Calculated properties

Task: estimate the r²SCAN result for K<sub>2</sub>Sn<sub>2</sub>W<sub>3</sub>O<sub>12</sub> in I2<sub>1</sub>3.
Answer: density 4.62 g/cm3, decomposition energy ΔE<sub>d</sub> (compound minus competing phases) 54 meV per atom and E<sub>coh</sub> 5.62 eV per atom

Task: estimate the r²SCAN+rVV10 result for SiSF<sub>2</sub> in Amm2.
Answer: density 2.33 g/cm3, decomposition energy ΔE<sub>d</sub> (compound minus competing phases) 34 meV per atom and E<sub>coh</sub> 4.79 eV per atom

Task: estimate the r²SCAN+U result for beta-PbO2 in P42/mnm.
Answer: density 9.39 g/cm3 and N(E<sub>F</sub>) 0.043 per eV per atom
Experiment gives it a density of 9.3 g/cm³.

Task: estimate the r²SCAN+U result for LTT Nd<sub>2</sub>NiO<sub>4</sub>.
Answer: density 7.41 g/cm3 and decomposition energy ΔE<sub>d</sub> (compound minus competing phases) 26 meV per atom

Q: What does r²SCAN give for Ti7Co6Sn7 in R3?
A: The density is 6.99 g/cm3, the decomposition energy ΔE<sub>d</sub> (compound minus competing phases) is 98 meV per atom and the E<sub>coh</sub> is 4.47 eV per atom.

Task: estimate the r²SCAN+rVV10 result for Li3InO3 in R-3c.
Answer: density 3.96 g/cm3, decomposition energy ΔE<sub>d</sub> (compound minus competing phases) 108 meV per atom and E<sub>coh</sub> 4.19 eV per atom
As measured, Li3InO3 (P-3c1) has a density of 4.4 g/cm³ (single crystal, X-ray density, X-ray diffraction).

Q: What does r²SCAN give for Zr<sub>5</sub>C<sub>4</sub> in R-3m?
A: The density is 6.39 g/cm3, the decomposition energy ΔE<sub>d</sub> (compound minus competing phases) is 51 meV per atom, the E<sub>coh</sub> is 7.45 eV per atom and the N(E<sub>F</sub>) is 0.36 per eV per atom.

Q: What does r²SCAN give for In<sub>3</sub>GaGe<sub>10</sub>N<sub>16</sub> in P1?
A: The density is 6.06 g/cm3, the decomposition energy ΔE<sub>d</sub> (compound minus competing phases) is 130 meV per atom and the E<sub>coh</sub> is 4.23 eV per atom.

Task: estimate the r²SCAN result for SiO<sub>2</sub> in P-1.
Answer: density 1.92 g/cm3, decomposition energy ΔE<sub>d</sub> (compound minus competing phases) 23 meV per atom and E<sub>coh</sub> 6.45 eV per atom
Experiment gives SiO2 (amorphous, fused quartz) a density of 2200 kg/m³ (298 K). Experiment gives SiO2 (α) a cohesive energy of 1851 kJ/mol (0 K, from formation enthalpies).

Q: What does r²SCAN give for RuSn<sub>4</sub>Te<sub>2</sub> in P-3m1?
A: The density is 6.84 g/cm3, the decomposition energy ΔE<sub>d</sub> (compound minus competing phases) is 155 meV per atom, the E<sub>coh</sub> is 3.48 eV per atom and the N(E<sub>F</sub>) is 0.60 per eV per atom.

Task: estimate the r²SCAN result for Li<sub>2</sub>Ca<sub>6</sub>YMg<sub>2</sub>Co<sub>4</sub>MnSi<sub>8</sub>O<sub>32</sub> in P1.
Answer: density 3.54 g/cm3 and E<sub>coh</sub> 5.94 eV per atom

Q: What does r²SCAN give for WAl<sub>3</sub> in C2/m?
A: The density is 7.31 g/cm3, the decomposition energy ΔE<sub>d</sub> (compound minus competing phases) is 41 meV per atom, the E<sub>coh</sub> is 4.84 eV per atom and the N(E<sub>F</sub>) is 0.32 per eV per atom.

Q: What does r²SCAN give for Mn<sub>6</sub>Fe<sub>12</sub>Si<sub>18</sub>H in Pm (without spin polarization)?
A: The density is 6.71 g/cm3, the E<sub>coh</sub> is 4.56 eV per atom and the N(E<sub>F</sub>) is 0.529 per eV per atom.

Q: What does r²SCAN give for Na<sub>2</sub>Li<sub>9</sub>Ti<sub>19</sub>WB<sub>48</sub> in P6/mmm?
A: The density is 3.57 g/cm3, the decomposition energy ΔE<sub>d</sub> (compound minus competing phases) is 7 meV per atom, the E<sub>coh</sub> is 6.06 eV per atom and the N(E<sub>F</sub>) is 0.12 per eV per atom.

Q: What does r²SCAN+U give for MnO in I-4m2?
A: The density is 4.46 g/cm3 and the decomposition energy ΔE<sub>d</sub> (compound minus competing phases) is -56 meV per atom.
In the lab, MnO (cubic, Fm-3m) shows a density of 5.37 g/cm³ (298 K).

Q: What does r²SCAN+rVV10 give for SnGe3(SeO3)8 in P-1?
A: The density is 4.37 g/cm3, the decomposition energy ΔE<sub>d</sub> (compound minus competing phases) is 6 meV per atom and the E<sub>coh</sub> is 4.11 eV per atom.

Q: What does r²SCAN+rVV10 give for In<sub>4</sub>AsP<sub>3</sub> in P-43m?
A: The density is 4.98 g/cm3, the decomposition energy ΔE<sub>d</sub> (compound minus competing phases) is 4 meV per atom and the E<sub>coh</sub> is 3.38 eV per atom.

Q: What does r²SCAN give for BiCuOSe in P4/nmm?
A: The density is 8.80 g/cm3, the decomposition energy ΔE<sub>d</sub> (compound minus competing phases) is -9 meV per atom and the E<sub>coh</sub> is 3.60 eV per atom.
In the lab, BiCuOSe (P4/nmm) shows a density of 8.9 g/cm³ (ZrCuSiAs type, 298 K, theoretical density from lattice parameters).

Q: What does r²SCAN give for Ca2MnO3 in P-3m1?
A: The density is 3.99 g/cm3, the decomposition energy ΔE<sub>d</sub> (compound minus competing phases) is 37 meV per atom and the E<sub>coh</sub> is 5.40 eV per atom.

Task: estimate the PBEsol result for Na<sub>2</sub>PtCuAl<sub>4</sub>Ge<sub>2</sub> in I4/mmm.
Answer: density 5.18 g/cm3, decomposition energy ΔE<sub>d</sub> (compound minus competing phases) 21 meV per atom and N(E<sub>F</sub>) 0.09 per eV per atom

Task: estimate the r²SCAN result for alpha-BaZn<sub>2</sub>As<sub>2</sub> in Pnma.
Answer: density 5.96 g/cm3 and decomposition energy ΔE<sub>d</sub> (compound minus competing phases) -113 meV per atom

Task: estimate the r²SCAN+U+rVV10 result for Co6Ta2O9(TeO3)2 in R32.
Answer: density 6.51 g/cm3 and decomposition energy ΔE<sub>d</sub> (compound minus competing phases) 19 meV per atom

Q: What does r²SCAN give for InGaO3 in Pnma?
A: The density is 6.27 g/cm3, the decomposition energy ΔE<sub>d</sub> (compound minus competing phases) is 1 meV per atom and the E<sub>coh</sub> is 4.72 eV per atom.

Task: estimate the r²SCAN+rVV10 result for Nb8Sn3C6 in P-6m2.
Answer: density 8.09 g/cm3, decomposition energy ΔE<sub>d</sub> (compound minus competing phases) 37 meV per atom, E<sub>coh</sub> 7.07 eV per atom and N(E<sub>F</sub>) 0.37 per eV per atom

Task: estimate the r²SCAN+rVV10 result for Na3Ga3SiSe8 in P4/nbm.
Answer: density 4.15 g/cm3 and E<sub>coh</sub> 3.51 eV per atom

Q: What does r²SCAN give for Sm2DyAu3Sb4 in I-42d?
A: The density is 10.36 g/cm3 and the decomposition energy ΔE<sub>d</sub> (compound minus competing phases) is 2 meV per atom.

Task: estimate the r²SCAN result for BPH in Cm.
Answer: density 2.09 g/cm3, decomposition energy ΔE<sub>d</sub> (compound minus competing phases) 49 meV per atom and E<sub>coh</sub> 4.26 eV per atom

Q: What does r²SCAN+rVV10 give for Tl<sub>2</sub>CuVSe<sub>4</sub> in C2?
A: The density is 6.63 g/cm3, the decomposition energy ΔE<sub>d</sub> (compound minus competing phases) is 14 meV per atom and the E<sub>coh</sub> is 3.66 eV per atom.

Q: What does r²SCAN give for RbLiCeO<sub>3</sub> in Cmcm?
A: The density is 4.74 g/cm3, the decomposition energy ΔE<sub>d</sub> (compound minus competing phases) is -7 meV per atom and the E<sub>coh</sub> is 5.19 eV per atom.

Q: What does r²SCAN give for Ba2HfO4 in I4/mmm?
A: The density is 7.34 g/cm3, the decomposition energy ΔE<sub>d</sub> (compound minus competing phases) is -10 meV per atom and the E<sub>coh</sub> is 6.54 eV per atom.

Q: What does r²SCAN give for ThCoC2 in Amm2?
A: The density is 9.96 g/cm3, the decomposition energy ΔE<sub>d</sub> (compound minus competing phases) is -35 meV per atom, the E<sub>coh</sub> is 6.80 eV per atom and the N(E<sub>F</sub>) is 0.48 per eV per atom.

Q: What does r²SCAN give for KMo<sub>14</sub>Sb<sub>4</sub> in P4/mmm?
A: The density is 8.21 g/cm3, the decomposition energy ΔE<sub>d</sub> (compound minus competing phases) is 40 meV per atom, the E<sub>coh</sub> is 4.75 eV per atom and the N(E<sub>F</sub>) is 0.78 per eV per atom.